Simulation summary

AuAg9In2 [P4/mmm] | AM05 | density of states within about 0.4 eV of the Fermi level 0.291 states/eV per atom
C$_3$HfTa$_2$ [Immm, #71] | AM05 | density of states within about 0.4 eV of the Fermi level 0.264 states/eV per atom
ordered Sn$_{0.25}$Si$_{0.25}$Ge$_{0.5}$ [R3m, #160], substitutional Sb on the Sn site ($\mathrm{Sb_{Sn}}$), 1-in-7 replacement | PBEsol | density of states within about 0.4 eV of the Fermi level 0.158 states/eV per atom
FeAl2B6 [R-3m] | PBE | density of states within about 0.4 eV of the Fermi level 0.201 states/eV per atom | spin polarisation near the Fermi level 34.36 % | shear modulus (Hill average) 119.5 GPa | Young's modulus (Hill average) 300.2 GPa | elastic constant C11 522.0 GPa | elastic constant C12 145.4 GPa
HfMoN2 [P-6] | r2SCAN | density of states within about 0.4 eV of the Fermi level 0.190 states/eV per atom
CoFe$_2$Ni [Pmma, #51] | optB88-vdW | density of states within about 0.4 eV of the Fermi level 1.234 states/eV per atom | spin polarisation near the Fermi level -13.19 % | largest spin moment on one atom 2.503 μB
CGe$_6$Si$_7$ [Cm, #8] | PBE | density of states within about 0.4 eV of the Fermi level 0.072 states/eV per atom
C$_4$NbTa$_2$Ti [P2/m, #10], neutral Ti vacancy ($\mathrm{V_{Ti}}$), supercell size: 32 atoms | PBEsol | density of states within about 0.4 eV of the Fermi level 0.284 states/eV per atom
SnTe$_2$ [I4$_1$/amd, #141], neutral Cu interstitial ($\mathrm{Cu_{i}}$), supercell size: 24 atoms | LDA | density of states within about 0.4 eV of the Fermi level 0.635 states/eV per atom
CGe$_2$Si$_3$ [Imm2, #44] | PBEsol | density of states within about 0.4 eV of the Fermi level 0.099 states/eV per atom
ε-Au$_3$In, substitutional Ga on the In site ($\mathrm{Ga_{In}}$), 12.5% Ga substitution | LDA | density of states within about 0.4 eV of the Fermi level 0.296 states/eV per atom
PRuZr [P31m, #157] | SCAN | density of states within about 0.4 eV of the Fermi level 0.473 states/eV per atom
ReThB4 [Cmmm, no. 65] | PBEsol | density of states within about 0.4 eV of the Fermi level 0.283 states/eV per atom
NbWAl10 [P312], neutral Al vacancy (site 3 of 5), 36-atom cell | LDA (remark: doubtful) | density of states within about 0.4 eV of the Fermi level 0.348 states/eV per atom
WReMoS6, sheet | LDA | density of states within about 0.4 eV of the Fermi level 0.477 states/eV per atom
CGeSi$_4$ [Cm, #8], substitutional N on the C site ($\mathrm{N_{C}}$), 1-in-6 replacement | PBE | density of states within about 0.4 eV of the Fermi level 0.103 states/eV per atom